Simulation summary

With MACE-MPA-0 (machine-learned potential), we obtain for Pb4Zn3SnSe4Te4 (space group C2/m) (remark: doubtful: the cell and its end members may not have kept one structure) an energy of mixing from PbSnSeTe and PbZnSeTe in the P2/m structure of 14.46 meV/atom.

Calculations on Pb4ZnSn3Se4Te4 (space group C2/m) with r2SCAN meta-GGA (remark: doubtful: the cell and its end members may not have kept one structure) yield an energy of mixing from PbSnSeTe and PbZnSeTe in the P2/m structure of 20.99 meV/atom.